LAK on r2SCAN geometries run on low-density a-InGaZnO₄ model with ρ = 4.75 g·cm⁻³, O atom (bonded to 2 In and 1 Zn at 1.99 to 2.09 Å), quenched, defect-free, sample ID 7 (remark: such values missed their lab check; a learned potential made the glass) finished: quadrupole coupling C_Q of ¹⁷O = 4.17 MHz
r²SCAN run on amorphous indium gallium zinc oxide with an atomic ratio of In:Ga:Zn = 4:2:3, O atom (neighbours In at 2.07 Å (which has 6 O), In at 2.08 Å (5 O), In at 2.19 Å (3 O); 3.32 Å from the defect) at an O vacancy holding one H (charge -1; as H on metal; the missing O was bonded to 3 In; nearest metals In at 1.4 Å, In at 2.1 Å, In at 2.3 Å, Zn at 2.9 Å and Zn at 3.3 Å) (remark: such values missed their lab check; a learned potential made the glass; it may ionize in a larger cell; metals trap two of the electrons, and in HSE06 such forms are almost never as stable as charge +1; the sign means little, as η is near 1) finished: quadrupole coupling C_Q of ¹⁷O = 4.41 MHz, field-gradient asymmetry η = 0.98